Computed values

1. Pb2CdS3 (P-3m1, trigonal), neutral Cd antisite on the Pb site, supercell of 24 atoms: vdW-DF-cx calculated widest DOS gap near the Fermi level EF 0.445 eV, calculated energy of the lowest unoccupied state relative to the highest occupied state 0.445 eV
2. Ta4Mo3Ir (Pmmm, orthorhombic): r2SCAN meta-GGA θD^el 342.2 K
3. Sr4Sb2N, slab cut parallel to the (100) plane, thickness: approx. 10 Å, indexing: ordered cell, substitution: P for outermost Sb: HSEsol+SOC DOS near EF (about ±0.2 eV) 0.805 states/eV per atom
4. trirutile Ta2VO6, Sn incorporated on the vanadium sublattice, 1 in every 4 substituted: PBEsol+DMFT (remark: not the ground state) largest persistent d-electron local moment in the paramagnet 2.905 μ_B, largest instantaneous d-shell moment m_inst 3.001 μ_B
5. Ba2CN2Br2 (C2/m, monoclinic), (010)-oriented surface, film 6.9 angstroms in thickness: r2SCAN+SOC calculated VBM–CBM gap 3.34 eV
6. Li5AlS4 (P21/m, monoclinic), Mg incorporated on the Al sublattice, 1 in every 4 substituted: r2SCAN+D3(BJ)-ATM substitution energy E_sub 1.82 eV
7. Mg3La3PdIn2 (P-62m, hexagonal): r2SCAN meta-GGA a-axis length 7.715 Å, lattice constant c 4.766 Å, ρ 5.580 g/cm^3, mean nearest-neighbor separation 3.025 Å, minimum nearest-neighbour distance 2.965 Å
8. RbK2H2F (I4/mmm), neutral F vacancy, 30-atom cell: HSE06 hybrid DFT calculated widest DOS gap near the Fermi level EF 2.840 eV, calculated energy of the lowest unoccupied state relative to the highest occupied state 1.191 eV, net spin magnetization integrated over the cell 1 μ_B, largest local spin magnetic moment μ_spin 0.019 μ_B
9. MgS2 (Pa-3, cubic), (001)-oriented surface, film 9.1 angstroms in thickness: HSE06 hybrid DFT valence band maximum below the vacuum level 6.17 eV
10. SnGe3 (C2/m), neutral Sn-on-Ge antisite (site 6 of 6), 32-atom cell, Sn-rich: WC (remark: doubtful: it includes the strain energy of another functional's geometry) energy of formation 0.24 eV
11. LaNiO3 (R-3c), Li substituting for Ni, 1 in 8: DFT (PBEsol) DOS near EF (about ±0.4 eV) 0.381 states/eV per atom, spin polarisation near the Fermi level -2.32 %, net spin magnetization integrated over the cell 0.482 μ_B, largest local spin magnetic moment μ_spin 0.154 μ_B
12. Au4GaSnSb2 (I4/mmm, tetragonal), (100)-oriented surface, film 11.2 angstroms in thickness: HISS DOS near EF (about ±0.2 eV) 0.352 states/eV per atom